Simulation summary

interstitial K near the interface of SiO2 on Si(001) (model 2), 0.4 Å into the amorphous SiO2 from interface 1, bonded to 6 O at charge +1, Fermi level at the VBM of Si, against bcc K
functional: HISS
remark: one site in one model; a hybrid's energy for a metal is a doubtful reference; not checked against measurements
defect formation energy in charge state +1: -2.36 eV

aqueous oxidation of the Si-H bond of Si-H on the dimer of a nine-atom cage cut from Si(100) and capped with H (a cluster model of silicon) by H2O2 with HCl, concerted oxidation pathway, 3 extra explicit waters, 1 mol L⁻¹ pre-associated etchant
functional: PBE0-D3(BJ)/SMD//B3LYP-D4
remark: this method missed its lab check
Δ‡G at 25 °C (greatest increase from the reactants or any preceding local minimum): 111.6 kJ/mol
log10(k_Eyring/s⁻¹) per bond at 25 °C with 1 mol/L pre-associated etchant: -6.8

amorphous SiBCN with 8 at.% H (Si₂₈B₂₄N₅₄C₈H₁₀ model), reaction B-N + HBr → B-Br + H-N of one molecule with one B-N bond, one scissile bond of 1.47 Å chosen for a low-energy product, 3 N around the attacked B, 3 B around the leaving N at 96° and 118° to the scissile bond
functional: transition-state theory on r2SCAN+rVV10
remark: not checked against measurements; the glass is a bond-switching model; the attacked bond doesn't fully break; no tunnelling or back reaction
pre-exponential factor including the ZPE term at 25 °C (log10 of the value in s⁻¹): 13.8
pre-exponential factor including the ZPE term at 400 °C (log10 of the value in s⁻¹): 13.0
pre-exponential factor including the ZPE term at 900 °C (log10 of the value in s⁻¹): 12.8

a shorted capacitor of polar (Pca21) Hf0.5Zr0.5O2 (001) between Mo(110) electrodes, 8 cation planes thick, ordered alloy, bcc Mo strained to fit the film, abrupt single-domain model, polarization counted from cubic fluorite, with Mo in place of all the outermost cations and 1 O added for each outermost cation at its top interface, at the top electrode
functional: spin-polarized r2SCAN+rVV10 on geometries relaxed without spin
remark: the same calculation in r2SCAN+rVV10 missed its lab check; sensitive to spin; includes any change in the interface's bonding
Φn(P away from electrode) − Φn(P toward electrode): 0.52 eV

Si dangling bond with two N and one O back bonds near the Si(001)/Si₄O₅N₂ interface, 1.9 Å into the amorphous Si4O5N2 from interface 1, total charge 0, reaction: Si-Cl + H2O → Si-OH + HCl
functional: DFT (r2SCAN)
remark: one path at one site in one model; more than one step, with one saddle converged; not checked against measurements
ΔE‡ (forward): 1.71 eV
reverse barrier: 2.10 eV

hydroxylated α-cristobalite SiO₂(101) (single silanols, 4.9 OH/nm²), band of the O-C stretch of CH3 bonded to O (the lower in wavenumber of 2 such; one mode per cell) at the reacting site after the step O-Hf(OMe)3* + H2O → O-Hf(OH)(OMe)2* + MeOH (earlier: Hf(OMe)4 monomer binds at O-H and loses OMe as MeOH), in-plane cell area of 1.6 nm²
functional: rev-vdW-DF2
remark: not checked against measurements; the product may have lower forms
IR intensity per cell with the field normal to the surface: 38 km/mol

initially clean m-ZrO₂(001) with 0.9 HCl/nm² adsorbed (rearranged structure), surface area of 1.07 nm² per cell
functional: r2SCAN+rVV10
remark: from a provisional projection
mean Cl-Zr ICOHP for added Cl bonded to 2 Zr: -2.84 eV
ICOBI-derived mean bond order of Cl–Zr bonds formed by added Cl having 2 Zr in the first coordination shell: 0.43

the reaction cyclo[C(CH3)N(CH3)SiHN(CH3)]* → cyclo[C(CH3)N(CH3)SiN(CH3)]* + H* on Ni/Si-terminated NiSi(010) (axes b < a < c)
functional: RPBE//rev-vdW-DF2
forward activation barrier from the adsorbed reactant: 0.80 eV

rhombohedral perovskite LaAlO₃, Ta in an interstitial position (Taᵢ)
functional: DFT (r2SCAN)
remark: the guest may have taken a host atom's site; this charge state isn't settled
nearest-neighbour distance dNN of Ta (neighbour: O), charge +5: 1.89 Å
nearest-neighbour distance dNN of Ta (neighbour: O), charge +4: 1.90 Å

cubic BAs in F-43m, I on As's site
functional: hybrid DFT (HSE06)
max. stable charge state q: 2 e
lowest stable net charge: 0.00 e

P-4m2 phase of InAlP₂ with germanium substituted for 3.12% of its aluminum atoms (3.4×10²⁰ dopants per cm³), ordered alloy supercell, periodic charge-neutral doping, pristine r2SCAN lattice constants, SOC not included
functional: DFT (r2SCAN)
remark: not checked against measurements
conduction electron group velocity as a fraction of the undoped band's at the filling level for one electron per dopant atom, corrected for folding by the dopant superlattice: 1
unfolded conduction-band spectral weight at the Fermi level expected for one electron per dopant: 94 %
projection of the conduction band onto Ge atoms at the Fermi energy for one electron per dopant atom: 3.3 %
contribution of the replaced host atom to the conduction band before doping, at the Fermi level for one electron per dopant: 0.6 %

otherwise clean InP(111)A with the 2×2 reconstruction, reaction H* + H* → H2(g) (recombinative desorption) at two bonded surface atoms (In-H and P-H), A = 1.80 nm² per surface cell
functional: HSE06-D3(BJ)//r2SCAN+rVV10
remark: r2SCAN+rVV10 missed its lab check on barriers; a higher saddle may lie on the way
forward reaction barrier, Ea,fwd: 1.67 eV
Ea,rev (from adsorbed products): 1.55 eV

amorphous SiO₂ network averaging 1/6 OH group per Si atom (model stoichiometry Si₃₆O₇₅H₆), reaction Si-OH + H2S → Si-SH + H2O of one molecule with one Si-OH bond, bond with the minimum transition-state energy among those sampled
functional: r2SCAN+rVV10
remark: barely checked against measurements; the glass is a bond-switching model; probably about 0.2 eV too low, to judge by coupled cluster on molecules
reaction barrier measured from the molecule's most stable state beside the bond: 1.66 eV

4H-SiC in P6₃mc, no. 186, complex of a Mg dopant on a Si site and a P dopant on a C site (Mg_Si–P_C), 4H polytype, charge 0, Cs but nearly C3v symmetry, atom: the defect's Mg, with 4 C and 1 P as neighbours
functional: DFT (r2SCAN)
Einstein frequency along the stiffest axis (all other atoms fixed): 451 1/cm
Einstein wavenumber along the intermediate principal axis (all other atoms fixed): 392 1/cm
lowest vibrational wavenumber from the single-atom partial Hessian (all other atoms frozen): 371 1/cm

clean amorphous InGaZnO₄ surface, band of the umbrella of CH3 bonded to Al (one mode per cell) at the reacting site after the step AlMe2* → AlMe* + Me* (earlier: AlMe3 monomer dissociates at its bond to Me), in-plane cell area of 1.2 nm²
functional: DFT (PBEsol)
remark: not checked against measurements; one small patch, and a learned potential made the glass; the product may have lower forms
IR intensity per cell with the field normal to the surface: 7.3 km/mol

lone Zn ad-atom on Al(110)
functional: transition-state theory on PBEsol with r2SCAN+rVV10's prefactor
remark: the same calculation in r2SCAN+rVV10 missed its lab check on barriers
hopping rate per path in the second easiest direction at 25 °C: 1.5 s⁻¹
hopping rate per path in the second easiest direction at 100 °C: 460 s⁻¹
hopping rate per path in the second easiest direction at 250 °C: 310000 s⁻¹
hopping rate per path in the second easiest direction at 400 °C: 1.2e+07 s⁻¹

Mg substituted on the Al site at the Al₃Sc (L1₂) Σ11 (113)[11̄0] symmetric tilt boundary, with 0.9 solute atoms per square nanometre
functional: PBEsol + Landauer transport
remark: the same calculation in r2SCAN missed its lab check on pure metals' clean boundaries; may not be converged
solute contribution to the specific grain boundary resistance: -0.020 fΩ m²
RA: 1.70 fΩ m²
mean electron reflection probability: 49.4 %
Landauer conductance per unit cross-sectional area: 0.2911 ×10¹⁵ S/m²

Ir(100) surface carrying 3.4 adsorbed nitrogen atoms per nm², with no termination before adsorption, surface area of 1.18 nm² per cell
functional: r2SCAN+rVV10
remark: a rebuilt layer, which a real surface needn't reach
number of broken back bonds per cell: 8

Sn-doped polar orthorhombic Hf₀.₅Zr₀.₅O₂ (Pca2₁) with Sn on 6.25% of cation sites, Hf₁₅Zr₁₅Sn₂O₆₄ SQS (one configuration), (111) film strained biaxially by +2%, collective polarization reversal, anions crossing the cation planes, Pbcm-mediated
functional: DFT (r2SCAN)
remark: the same calculation in r2SCAN+rVV10 missed its lab check; real films switch at far lower fields
theoretical intrinsic coercivity from the steepest slope of the polarization-reversal path, forward: 16.0 MV/cm
intrinsic coercive field for backward switching, from the steepest slope of the energy path: 16.7 MV/cm

second transition state in the aqueous cleavage of the Si-O bond of SiF2-O in the ring SiF2O(SiH2O) (a cluster model of strained SiO2) by HF with H3O⁺, 3 further explicit waters, etchant at 1 mol/L, its parts already together, associative path; at this point: Si-O breaks and H transfer
functional: B3LYP-D4/C-PCM
Si–O distance to the leaving group: 2.048 Å
absolute value of the imaginary frequency: 244 1/cm

amorphous GaZnO_x (Ga/Zn = 1/1), Ga atom (bonded to 4 O; 3.04 Å from the defect) at interstitial H (charge +1; as a hydroxyl; nearest metals Ga at 2.4 Å, Ga at 2.5 Å, Zn at 2.8 Å, Zn at 2.8 Å and Ga at 3.0 Å)
functional: DFT (r2SCAN)
remark: not checked against measurements; a learned potential made the glass; without the cell's charged background, about 0.2 eV higher per unit of positive charge; with the core hole its sign may differ
initial-state Ga 1s core-level binding energy shift relative to the Ga average in the defect-free film: -0.04 eV
initial-state Ga 1s core-level shift (CLS) from the same atom's binding energy in the pristine structure: 0.27 eV

CH₃N(CH₃)CH₂C(CH₃)O adsorbed on Al/Cu-terminated θ-CuAl₂(101)
functional: optB88-vdW//rev-vdW-DF2
remark: the same calculation in rev-vdW-DF2 missed its lab check
adsorption energy (negative values indicate binding): -2.16 eV
E_f (vs. CH₄(g), H₂O(g), NH₃(g), H₂(g)): 3.18 eV

amorphous In-Zn oxide (In:Zn = 5:1), mean spectrum of 8 random O atoms, defect-free, quenched sample 2, 1 eV broadening, energy scale calibrated to ZnO's measured peak
functional: r2SCAN with a full core hole
remark: not checked against measurements; a learned potential made the glass
O K-edge σ_abs at peak 1 of 3: 0.94 Mb
O K-edge absorption cross section at the 2nd of 3 peaks: 0.65 Mb
σ_abs at the 3rd of 3 O K-edge peaks: 0.65 Mb

bare AlN(101̄0) surface, N atom (in C3H8N; bonded to 2 C, and to Al of the surface) of reacted Hf(NEtMe)4 (split into C9H24HfN3 (on Al and N) and C3H8N (on Al)), surface coverage 0.59 nm⁻²
functional: r2SCAN ΔSCF on r2SCAN+rVV10 geometries
remark: its lab check passed, but had no case like this; other products may be lower
N 1s core-level binding energy (CLBE, from the surface's pre-adsorption vacuum level, aligned to one measured peak): 402.74 eV
ΔEB(N 1s) relative to the substrate line: 1.63 eV
initial-state component of the N 1s binding energy shift with respect to the substrate line: 1.30 eV
final-state (screening) contribution to the N 1s binding energy shift from the substrate line: 0.33 eV